Calculated properties

According to r²SCAN, the Ba-Au-Zn compound Ba7Au4Zn (Cm) has a field gradient Vzz (Zn) of -2.32 ×10²¹ V/m², a field gradient's asymmetry (Zn) of 0.74, a quadrupole coupling size (Zn) of 6.84 MHz and a highest NQR line (Zn) of 1.89 MHz.
According to r²SCAN, PdPtAl (Pnma) has a field gradient Vzz (Pt) of -15.2 ×10²¹ V/m² and a field gradient's asymmetry (Pt) of 0.33.